First-principles data

PBEsol on rescaled r2SCAN geometries run on scandium trialuminide (space group Pm-3m), interstitial Br atom, lowest-energy site, kick-out configuration with Br on the Al site, Br coordinated by 9 Al and 4 Sc, host Al displaced from lattice sites, Br from HBr releasing H2 (remark: not checked against measurements) finished: solution energy (without zero-point energy) = 4.61 eV, solution energy (with zero-point energy from r2SCAN) = 4.60 eV
PBEsol ΔSCF on r2SCAN+rVV10 geometries run on clean, dimerized Si0.5Ge0.5(100) with p(2x2) dimer buckling, Cl atom (in Cl5Si2; bonded to Si; Cl-Si 2.07 Å; one of 4 alike) of reacted Si2Cl6 (split into Cl5Si2 (on Ge) and Cl (on Si)), adsorption density 0.82 nm⁻² (remark: not checked against measurements; one random arrangement of the alloy; other products may be lower) finished: core-level Cl 2p3/2 binding-energy shift (relative to Cl bonded to Si in gaseous Si2Cl6) = -1.82 eV
LAK on r2SCAN geometries run on AlP (F-43m) with O on 3.12% of the P sites (7.6×10²⁰ cm⁻³), periodic array of neutral dopants, at the undoped r2SCAN lattice, site symmetry 3m, no spin-orbit coupling (remark: not checked against measurements) finished: shift on doping of the lowest level into which the conduction band edge splits (minority spin) = -0.248 eV, spectral weight of the lowest level into which the conduction band edge splits (minority spin) = 20 %, shift on doping of the second-lowest level into which the conduction band edge splits (minority spin) = 0.044 eV, spectral weight of the second-lowest level into which the conduction band edge splits (minority spin) = 65 %, shift on doping of the third-lowest level into which the conduction band edge splits (minority spin) = 0.443 eV, spectral weight of the third-lowest level into which the conduction band edge splits (minority spin) = 13 %
r²SCAN run on 3C-SiC (space group F-43m) with 1.56% of the C atoms replaced by Mg (7.6×10²⁰ cm⁻³), neutral dopant in a 3m configuration, repeated periodically, cell clamped at the dopant-free r2SCAN lattice (remark: not checked against measurements; another form is close in energy, and other methods may prefer it) finished: mean nearest-neighbor distance of Mg = 2.270 Å, shortest nearest-neighbor distance of Mg = 2.103 Å, longest nearest-neighbor distance of Mg = 2.776 Å, displacement of Mg from the lattice site = 1.37 Å, mean nearest-neighbor distance of the replaced atom in the undoped host = 1.887 Å, mean linear lattice strain if the cell were freed = 0.290 %
LC-ωPBE-D3(BJ)/SMD//B3LYP-D4 run on oxidation of the Al–P bond in the AlP cluster model AlCl2(H2O)-PH2 by Br2 in aqueous solution, multistep oxidation in 1 M etchant with 3 extra explicit solvent waters (remark: this method missed its lab check; rough, as its top isn't a saddle; the metal has fewer neighbors than in many solids, so may react far more easily than its film; the metal may hold too few waters; ωB97M-V's barriers on metals are below measured ones) finished: Gibbs energy barrier at 25 °C (largest rise from the reactants or any minimum reached first) = 13.1 kJ/mol, log10 of the Eyring rate per bond in s⁻¹ (25 °C, 1 mol/L of etchant) = 10.5
ωB97M-V//ωB97X-D3(BJ) run on the gas-phase addition MoOCl4 + H2S → Mo(OH)(SH)Cl4 finished: Eckart tunneling factor at the highest transition state (100 °C) = 2.2, Eckart tunneling factor at the highest transition state (200 °C) = 1.6, Eckart tunneling factor at the highest transition state (300 °C) = 1.4, Eckart tunneling factor at the highest transition state (400 °C) = 1.3
r2SCAN + T-matrix and Boltzmann transport run on cubic diamond (carbon), interstitial Cu atom, electrically neutral, paramagnetic with 1 unpaired e⁻ (remark: this method missed its lab check; leaves out scattering by the defect's spin or reorientation; rough, as its electronic state depends on the k-points; rough, as an atom is too loosely held to be harmonic; the force constants are rough) finished: threshold defect concentration (lowering the lattice thermal conductivity at 300 K by 10%) = 9.9e+17 cm⁻³, threshold defect concentration (lowering the lattice thermal conductivity at 300 K by 50%) = 1.2e+19 cm⁻³
r²SCAN run on amorphous Ga-Zn mixed oxide with a molar Ga-to-Zn ratio of 1:1, O atom (bonded to 1 Ga and 2 Zn; 3.52 Å from the defect) at interstitial H (charge +1; as a hydroxyl; nearest metals Ga at 2.4 Å, Zn at 2.6 Å, Ga at 3.2 Å, Zn at 3.4 Å and Zn at 3.6 Å) (remark: not checked against measurements; a learned potential made the glass; includes a lasting rearrangement of the glass; without the cell's charged background, about 0.2 eV higher per unit of positive charge; with the core hole its sign may differ) finished: initial-state O 1s binding-energy shift (relative to its element's mean in the defect-free film) = -0.21 eV, initial-state O 1s binding-energy shift (relative to the same atom without the defect) = -0.15 eV